Q: What does r2SCAN+rVV10 give for the reaction O-H* + (O)2TiCl2* → (O)3TiCl* + HCl (later ligand exchange; following O-H* + TiCl4 → O-TiCl3* + HCl and then O-H* + O-TiCl3* → (O)2TiCl2* + HCl; the grafted Ti is bonded to two O of the surface) on hydroxylated anatase TiO₂(001) with 4.7 terminal OH/nm² (surface cell area 1.28 nm²) (remark: may be largely strain)?
A: The length of the new Ti-O bond in the product is 1.90 Å.